Task: estimate the ωB97M-V without VV10//ωB97X-D3(BJ) result for gaseous NO (name: nitric oxide).
Answer: dipole moment 0.14 D

Task: estimate the r2SCAN on r2SCAN+rVV10 geometries result for intact adsorbed AlHMe2 on Si(100)-(2×1) slab with one OH at the same end of every dimer in a row and one H at the opposite end (surface coverage 0.85 nm⁻²).
Answer: shift of the vacuum level by the adsorbate (relative to the adsorbate-free surface) 0.56 eV

Task: estimate the scalar-relativistic LDA result for an isolated pair of neutral Ca and Lu atoms (lowest electronic state found, spin-unrestricted) (remark: unlike r2SCAN's).
Answer: net number of unpaired spins (0.4 Å apart) 1, net number of unpaired spins (0.6 Å apart) 1, net number of unpaired spins (0.7 Å apart) 1 and net number of unpaired spins (2.8 Å apart) 3

Q: What does transition-state theory on rev-vdW-DF2//r2SCAN+rVV10 give for the reaction Ru(cymene)(chd) → Ru(cymene)* + chd* (Ru(cymene)(chd) = (1,3-cyclohexadiene)(p-cymene)ruthenium) at a full inhibitor layer of acetic acid (bound by AcOH → C2H3O2* + ½ H2; 7.6 per nm²) on bare Ru(0001) slab (surface cell area 1.57 nm², p = 10 Pa) (remark: not checked against measurements; a surface atom is drawn up, over an unknown barrier; from a constrained structure, not a true saddle; the inhibitors move aside, over an unknown barrier; with estimated vibrations)?
A: The log10 of the rate constant of the reaction from the adsorbed state in s⁻¹ (250 °C) is -54.0.

Q: What does r2SCAN-D4//ωB97X-D3(BJ) give for gaseous RhCl3⁺ (quartet, cation of: rhodium trichloride) (remark: a ground state's spin is unsure)?
A: The electronic energy of the doublet relative to the quartet is 0.28 eV.

Q: What does transition-state theory on rev-vdW-DF2//r2SCAN+rVV10 give for the etch step (*O)2SiF2 + CF4(g) → (*O)SiF3 + *OCF3 (CF4 breaking the Si-O back bond) on α-quartz SiO2(0001) slab at a geminal hydroxyl coverage of 9.7 OH/nm² (cell area 1.44 nm²) (remark: r2SCAN+rVV10 missed its lab check on barriers; a lower path may exist)?
A: The log10 of the rate of crossing the barrier in s⁻¹ (from the gas at 1 Torr, per free site, 25 °C) is -68.2, the log10 of the rate of crossing the barrier in s⁻¹ (from the gas at 1 Torr, per free site, 250 °C) is -38.5, the log10 of the rate of crossing the barrier in s⁻¹ (from the gas at 1 Torr, per free site, 600 °C) is -22.5 and the log10 of the rate constant of crossing the barrier in s⁻¹ (from the adsorbed state, 25 °C) is -59.9.

Task: estimate the CCSD(T)//ωB97X-D3(BJ) result for the ionizing electron collision that splits a free CdBr molecule to give Br + Cd⁺ + 2e (remark: not checked against measurements).
Answer: thermochemical threshold energy at 0 K 10.33 eV

Q: What does r2SCAN+rVV10 give for the AlCl3 adsorption complex on clean Ag(111) (intact molecule, surface coverage 0.87 nm^-2) (remark: this method missed its lab check; counts from the monomer, though the vapour can be largely dimers)?
A: The adsorption energy (negative if bound) is -1.37 eV.

Q: What does B2GP-PLYP-D3(BJ)//ωB97X-D3(BJ) give for the gas-phase dissociative electron attachment e⁻ + BCl2(OiPr) → BCl(OiPr)⁻ (as loosely held pieces) + Cl (remark: not checked against measurements)?
A: The thermochemical threshold energy at 0 K is 3.98 eV.

Task: estimate the rev-vdW-DF2 result for substitutional Mo on one Si site 3.0 Å below the Si-terminated NiSi2(111) surface (molybdenum relaxes away from the ideal site).
Answer: height of Mo above the clean surface's top atoms -2.24 Å, displacement of Mo from the lattice site 2.38 Å, distance from Mo to the nearest Si 2.42 Å, distance from Mo to the nearest Ni 2.73 Å, Bader charge of Mo 0.10 e and largest displacement of a host atom 0.35 Å

Task: estimate the DFT-HSE06 result for a Si dangling bond (backed by three O) with added H near the interface of SiO2 on Si(001) (model 2) (at a depth of 2.6 Å in amorphous SiO2 from interface 1) (remark: one site in one model; a lower structure may be missing; this method missed its lab check).
Answer: binding energy (positive if bound) relative to a free H atom (charge 0 before and after) 4.25 eV, binding energy (positive if bound) relative to a free H atom (Fermi level at mid-gap of Si) 4.25 eV and binding energy (positive if bound) relative to a free H atom (Fermi level at the CBM of Si) 4.25 eV

Q: What does LAK on r2SCAN geometries give for an O atom (bonded to 1 In, 2 Ga and 1 Zn; 2.73 Å from the defect) at interstitial H (charge -1; as H on metal; nearest metals Ga at 1.6 Å, Zn at 2.4 Å, Ga at 3.3 Å, Zn at 3.4 Å and Zn at 3.5 Å) in low-density a-InGaZnO4 (ρ = 4.75 g/cm³) (remark: such values missed their lab check; a learned potential made the glass; usually not the lowest form at this charge)?
A: The quadrupole coupling C_Q of ¹⁷O is 2.36 MHz.